According to HSE06, Mg3Sc2O6 (R3m) has an elastic tensor component C13 of 81.22 GPa, an elastic tensor component C33 of 223.3 GPa, an elastic tensor component C44 of 63.00 GPa, a VRH Poisson's ratio of 0.311, a longitudinal acoustic velocity (polycrystalline average) of 8.423 km/s and an aggregate shear-wave velocity V_S of 4.415 km/s.